First-principles data

cubic In$_3$SnO$_6$ (indium tin oxide) [Ia$\bar{3}$, No. 206]
functional: r2SCAN+rVV10
bulk modulus B$_0$: 163 GPa

orthorhombic Cs$_2$Te$_3$ (cesium telluride) [Cmc2$_1$, No. 36]
functional: HSE06 hybrid DFT
theoretical E$_g$ (direct): 1.26 eV
theoretical band-gap energy (incl. SOC): 1.10 eV